Simulation summary

Calculations on Cs2AuCuSeS in P1 with M08-SO (remark: doubtful: the step to a band edge, which was taken from another method's bands, may not hold here) yield a computed band gap E_g of 4.25 eV.